| compound | space group | case | theory | remark | transition level above valence band (+1/-1) [eV] | transition level below conduction band (+1/-1) [eV] |
|---|---|---|---|---|---|---|
| MgIn₂SnAs₄ (magnesium indium tin arsenide) | I-42m | As-site vacancy | r²SCAN+rVV10 with HSE06 band edges | further charges may be stable | 0.73 | 0.19 |